Computed values

hexagonal InAg$_6$Al (#187); HSE (remark: doubtful: it includes the strain energy of another functional's geometry); energy of formation 0.0 eV/atom
rhombohedral SrGeS$_2$ (#166); HSE; energy of formation -1.1 eV/atom
tetragonal Ga$_2$Se$_2$Te (#109), under biaxial strain of +3% in the (100) plane; GGA-PBEsol; lowest optical phonon at the zone centre (negative if imaginary) 33.35 cm⁻¹; mean electronic relative permittivity 7.013; long-wavelength refractive index (mean over directions) 2.648
rhombohedral Ag$_2$Ni$_3$Sn$_2$ (#166); GGA-PBEsol; elastic constant C33 185.0 GPa; elastic constant C44 27.40 GPa; Poisson's ratio (Hill average) 0.369; longitudinal speed of sound in a polycrystal 4.312 km/s; transverse speed of sound in a polycrystal 1.963 km/s; elastic Debye temperature 264.9 K
Pt5SiAs (P4/mmm); LDA; density of states within about 0.2 eV of the Fermi level 0.559 states/eV per atom
tetragonal SbB$_3$N$_4$ (#115); r²SCAN (remark: doubtful); energy of formation -0.4 eV/atom
V3InO6 (R3); HISS (remark: doubtful); calculated band gap 3.4 eV
trigonal WSTe (#164), under biaxial strain of +0.8% in the (0001) plane; rev-vdW-DF2; calculated smallest direct gap 1.394 eV
NbWMo2 (Imm2); r²SCAN; density of states within about 0.2 eV of the Fermi level 0.436 states/eV per atom; mean Fermi velocity 7.617 10⁵ m/s; Drude plasma energy (mean over directions) 7.366 eV; resistivity times mean free path, ρλ (mean over directions) 8.349 10⁻¹⁶ Ω m²
orthorhombic Mn$_2$Co$_2$HfZrSi$_4$ (#21); PET-OMat-S (machine-learned potential); energy of formation -0.6 eV/atom
rhombohedral Sc$_3$In$_3$GaN$_7$ (#160); r²SCAN; hole mass (harmonic mean over directions) 0.495 m_e
cubic Ca$_3$MgO (#221); PET-OMAD-S (machine-learned potential) (remark: without LO-TO splitting); top optical phonon 250 cm-1
B4N3P (Pm); r2SCAN0; calculated smallest direct gap 3.381 eV
MgAgAs-type TiPtGe, under biaxial strain of +1.5% in the (110) plane; r²SCAN; density 9.799 g/cm³; mean distance to the nearest neighbour 2.577 Å; shortest distance from Pt to its first shell of neighbours 2.577 Å; longest distance from Pt to its first shell of neighbours 2.604 Å; strain normal to the (110) plane -1.286 %
HfMoWC2 (R3m); HSE; calculated band gap 0.0 eV
monoclinic Y$_5$GaN$_6$ (#10); BLYP; mean electron mass 0.23 m_e